Computed values

gas-phase reaction GaCl2(NEtMe) → GaCl2(NHMe) + C2H4 by CCSD(T)//PBE0-D3(BJ) (remark: not checked against measurements) → 298 K reaction enthalpy 77.9 kJ mol⁻¹
fcc Au Σ99 STGB (tilt axis [1-10], boundary plane (771)) by DFT (r2SCAN) (remark: not checked against measurements) → bulk W_sep on the GB planes 2.14 J/m2